Calculated properties

Calculations on the (0001) surface of BaAl2Sb2O7 in R32 (ending in half a plane of Ba over 3 O) with DFT-r2SCAN yield a surface energy of 0.65 J/m².
With r²SCAN+rVV10 with HSE06 band edges, we obtain for a Pr substitutional on La (PrLa) in TlLaGeSe4 in No. 61 (in the growth limit that most favours this defect) (remark: Its formation energy is below zero at every Fermi level, so either the crystal takes up this defect in bulk, or a competing phase that would limit it isn't listed) a formation energy with Fermi level in mid gap of -0.16 eV.
With r²SCAN+rVV10 with HSE06 band edges, we obtain for H at an interstitial site (H_{i}) in Sc2GeSe4 in No. 227 (remark: further charges may be stable) a transition level above valence band (+1/-1) of 0.09 eV and a transition level below conduction band (+1/-1) of 1.16 eV.
Calculations on vacancy-mediated K self-diffusion in K2S3 in No. 36 (ion charge: 1, path: the easiest) with r²SCAN+rVV10 on a learned potential's paths yield a migration barrier of 0.31 eV.
Calculations on a Ge substitutional on As (GeAs) in SbAsTeSe2 in No. 160 with r²SCAN+rVV10 with HSE06 band edges yield a transition level above valence band (0/-1) of 0.00 eV and a transition level below conduction band (0/-1) of 0.48 eV.
Calculations on the (1 0 0) facet of half-Heusler TiPtSn (top layer half a plane of Pt, then TiSn, from the bulk band edges) with DFT-HSE06 yield an ionization energy of 4.86 eV.
Calculations on a Si substitutional on vanadium (Si_{V}) in Sr2BiV3O11 in No. 2 (Wyckoff site 2i, x = 0.37, y = 0.58, z = 0.24) with r²SCAN with HSE06 band edges (remark: further charges may be stable) yield a zero phonon line (electron capture at charge 0) of 2.79 eV, a relaxation energy (electron capture at charge 0) of 1.25 eV, a mean phonon energy (electron capture at charge 0) of 63 meV, a classical barrier to nonradiative capture (electron capture at charge 0) of 0.47 eV, an emission peak if radiative (electron capture at charge 0) of 1.54 eV and an emission width at 300 K (electron capture at charge 0) of 0.72 eV.
With DFT-HSE06, we obtain for B on Si's site next to F on C's site in 4H-SiC in P63mc a metastable transition level above valence band (+2/+1) of 1.77 eV, a metastable transition level below conduction band (+2/+1) of 1.37 eV, a metastable transition level above valence band (+1/0) of 1.76 eV and a metastable transition level below conduction band (+1/0) of 1.38 eV.